DFT results

Hf3ZrS8 (P2/m) / r²SCAN (remark: without LO-TO splitting) / highest zone-center phonon frequency 412 cm⁻¹